First-principles data

r2SCAN predicts that C diffusion along the (11-22)[1-100] symmetric tilt grain boundary in hcp Ru (remark: this method missed its lab check) has an Arrhenius activation energy for diffusion along [1-100], including any point-defect formation term of 1.84 eV, an Arrhenius activation energy for diffusion along [11-2-3], including any point-defect formation term of 1.56 eV, an activation energy in the easiest direction minus the bulk value of 0.10 eV and an effective boundary activation energy with segregation, Qgb + E_seg, minus the bulk activation energy (lowest-Q direction) of -0.77 eV.